{"formula": "tetragonal Sr2CaInN", "sg": "P4/mmm", "case": "hafnium incorporated on the strontium sublattice, 1/12 substitution", "xc": "HSE06", "substitutional energy [eV]": -1.60}
{"formula": "tetragonal CoAl5", "sg": "I4/mcm", "case": "iron incorporated on the cobalt sublattice, 1/4 substitution", "xc": "PET-OMat-S (machine-learned potential)", "substitutional energy [eV]": 0.46}
{"formula": "orthorhombic Hf2TiMoN2", "sg": "Amm2", "case": "oxygen incorporated on the nitrogen sublattice (next to 4 Hf, 1 Mo and 1 Ti), 1/8 substitution", "xc": "optB88-vdW", "remark": "doubtful: it includes the strain energy of another functional's geometry", "substitutional energy [eV]": -0.92}
{"formula": "rhombohedral CdCN2", "sg": "R-3m", "case": "ruthenium incorporated on the cadmium sublattice, 1/8 substitution", "xc": "LDA", "remark": "doubtful: it includes the strain energy of another functional's geometry", "substitutional energy [eV]": 1.45}
{"formula": "Rb2CuF5", "sg": "P4/mmm", "case": "Cl substituting for F (5-fold site), 1 in 20", "xc": "HSE06", "substitutional energy [eV]": 2.26}
{"formula": "tetragonal AgGa3As2Se2", "sg": "P-4m2", "case": "lead incorporated on the gallium sublattice (next to 2 As and 2 Se), 1/12 substitution", "xc": "PBEsol", "substitutional energy [eV]": 1.36}
{"formula": "trigonal ordered In0.75Al0.25As0.5Sb0.5", "sg": "P3m1", "case": "germanium incorporated on the antimony sublattice (site 2 of 2), 1/8 substitution", "xc": "PBEsol", "substitutional energy [eV]": 0.32}
{"formula": "1T-SiTe2", "sg": "P-3m1", "case": "Ru substituting for Si, 1 in 9", "xc": "PET-MAD-S 1.6 (machine-learned potential)", "remark": "doubtful: it includes the strain energy of another functional's geometry", "substitutional energy [eV]": -0.86}
{"formula": "beta-MoGe2", "sg": "I4/mmm", "case": "platinum incorporated on the germanium sublattice, 1/18 substitution", "xc": "OFR2", "remark": "doubtful: it includes the strain energy of another functional's geometry", "substitutional energy [eV]": 1.18}
{"formula": "tetragonal CaSiN2", "sg": "I-42d", "case": "bismuth incorporated on the silicon sublattice, 1/16 substitution", "xc": "PBEsol", "substitutional energy [eV]": 7.02}
{"formula": "tetragonal PdSi3P4", "sg": "I-42m", "case": "germanium incorporated on the silicon sublattice (site 2 of 2), 1/12 substitution", "xc": "MACE-MPA-0+D3(BJ) (machine-learned potential)", "substitutional energy [eV]": 0.37}
{"formula": "cubic perovskite BaNbO3", "sg": "Pm-3m", "case": "Y substituting for Ba, 1 in 8", "xc": "HSE06", "remark": "doubtful", "substitutional energy [eV]": 1.54}